First-principles data

SiO<sub>5</sub>S [P2<sub>1</sub>2<sub>1</sub>2<sub>1</sub>]; derived from a search for surface states (r²SCAN); surface-to-bulk band gap ratio (semilocal DFT): 78 %
SrMgSbCl [P4/nmm]; derived from a search for surface states (r²SCAN+rVV10) (remark: may differ on a face or cut of like energy); surface-to-bulk band gap ratio (semilocal DFT): 91 %
CdMgSi<sub>2</sub>As<sub>4</sub> [Pc]; derived from a search for surface states (r²SCAN); surface-to-bulk band gap ratio (semilocal DFT): 79 %
Be<sub>3</sub>MgTe<sub>4</sub> [Pmn2<sub>1</sub>]; derived from a search for surface states (r²SCAN+rVV10) (remark: may differ on a face or cut of like energy); surface-to-bulk band gap ratio (semilocal DFT): 96 %
W<sub>2</sub>GaCuO<sub>8</sub> [C2/c]; derived from a search for surface states (r²SCAN); surface-to-bulk band gap ratio (semilocal DFT): 100 %
Be<sub>2</sub>MgN<sub>2</sub> [P-3m1]; derived from a search for surface states (r²SCAN); surface-to-bulk band gap ratio (semilocal DFT): 65 %
inverse spinel Mg2TiO4 [Imma]; derived from a search for surface states (r²SCAN) (remark: may differ on a face or cut of like energy); surface-to-bulk band gap ratio (semilocal DFT): 76 %
AlBe<sub>2</sub>CN [P6<sub>3</sub>/mmc]; derived from a search for surface states (r²SCAN); surface-to-bulk band gap ratio (semilocal DFT): 100 %